crystal & space group & case & theory & result \\
\hline
ScCu$_{4}$ZnAl$_{2}$ & P4/mmm & - & BEEF-vdW & DOS within ~0.4 eV of E$_{F}$ 0.396 states/eV per atom \\
CsRbSrSn$_{2}$S$_{4}$ & Cm & - & DFT-r2SCAN & ΔH$_{f}$ -1.27 eV/atom \\
MgAg$_{2}$I$_{4}$ & I-42m & - & DFT-HSE06 & G$_{H}$ 5.02 GPa; Young's modulus (Voigt–Reuss–Hill average) 13.06 GPa; C$_{11}$ 14.47 GPa; C$_{12}$ 7.82 GPa; C$_{13}$ 9.67 GPa; C$_{33}$ 15.73 GPa \\
PbHfO3 & R-3 & (11-20) surface, 11.3 Å film & DFT-HSE06 & EA 2.18 eV \\
RaMn$_{2}$O$_{3}$ & C2/m & Fe substituting for Mn, 1-in-12 replacement & MS0 & computed HOMO-LUMO energy gap ΔE$_{HL}$ 0.937 eV \\
BaPtGa(100) slab & P4/nmm & film thickness 11.6 Å & DFT-PBEsol & WF 2.84 eV \\
Ga3AlP2Sb2 & Amm2 & - & AM05 & computed maximum bandgap in the neighbourhood of the Fermi energy 0.306 eV; computed HOMO-LUMO energy gap ΔE$_{HL}$ 0.306 eV \\
Ga$_{3}$AlPSb$_{3}$(11-20) slab & P3m1 & film thickness 6.3 Å & HISS+SOC & computed band gap E$_{g}$ 1.17 eV \\
SrTiF5 & C2/c & neutral Ti vacancy, 28-atom cell & mBEEF & total magnetization of the cell 0.003 μB; largest atomic spin magnetic moment 0.000 μB \\
Sc2Cu2Zn & P4/mbm & In substituting for Zn, 1 in 6 & DFT-r2SCAN & DOS within ~0.4 eV of E$_{F}$ 0.737 states/eV per atom \\
Cs2K2HgSb2 & R-3m & (11-20) surface, 15.2 Å film & DFT (LDA) & E$_{vac}$ − E$_{VBM}$ 2.42 eV \\
Y3Al & Pm-3m & (111) surface, 10.9 Å film & DFT (LDA) & DOS within ~0.2 eV of E$_{F}$ 1.470 states/eV per atom \\
Ga$_{2}$Al$_{2}$NP$_{3}$ & Cm & - & PET-OMAD-S+D3(BJ) (machine-learned potential) & lowest optical-branch frequency at the BZ center (negative for an imaginary mode) 77.36 cm-1 \\
Ge$_{3}$AsP$_{2}$ & C2/m & - & rVV10 & atomic volume 23.0 Å³/atom \\
Hf$_{2}$WTiO$_{8}$ & Immm & - & DFT-PBEsol & ΔH$_{f}$ -2.92 eV/atom \\
HfZr$_{3}$S$_{8}$ & R-3m & freestanding sheet, 2L & rev-vdW-DF2 & cleavage energy 0.31 J m-2 \\